Simulation summary

* SnSi₇ (P-4m2): DFT-PBEsol isotropic shear modulus μ (Hill approximation) 53.08 GPa, modulus of elasticity (Hill average) 131.6 GPa, elastic stiffness c11 162.0 GPa, elastic stiffness c12 33.89 GPa, elastic stiffness c13 57.17 GPa